Simulation summary

diffusion of the pair of substitutional Mn and a vacancy on Si sites along the (131) twin boundary in C54 TiSi2, with a the shortest axis and c the longest by r²SCAN (remark: not checked against measurements) -> defect segregation energy, E_seg, from the TiSi2 bulk to the boundary (negative for attraction) -1.77 eV
diffusion of the Ti self-interstitial along the coincidence interface of C54 TiSi2(001) with Ru(0001), matched at 1:3 surface cells, rotated by 29.9°, Ru strained by 2% and 1.4%, with a the shortest axis and c the longest by r²SCAN (remark: this method missed its lab check; an idealized interface; metastable, as the host can rebuild around the defect; the defect's lowest form includes an antisite, and might come apart) -> defect segregation energy, E_seg, from the TiSi2 bulk to the boundary (negative for attraction) -0.38 eV